DFT results

With r²SCAN+rVV10, we obtain for a single Sb adatom on monolayer 1T-PtSe2 (remark: may depend on the cell and k-mesh) a distance to the nearest Se atom (at the easiest hop's saddle) of 2.57 Å, a height above the clean surface's outermost atom (at the easiest hop's saddle) of 1.75 Å, a Bader charge (at the easiest hop's saddle) of 0.51 e and a magnitude of its Hirshfeld spin moment (at the easiest hop's saddle) of 0.00 μB. Calculations on an isolated Al atom adsorbed on 1L-WSe2 at +1.5% biaxial strain with r²SCAN+rVV10 yield a distance to the nearest Se atom (at the easiest hop's saddle) of 2.76 Å, a height above the clean surface's outermost atom (at the easiest hop's saddle) of 2.17 Å, a Bader charge (at the easiest hop's saddle) of 0.62 e and a magnitude of its Hirshfeld spin moment (at the easiest hop's saddle) of 0.29 μB.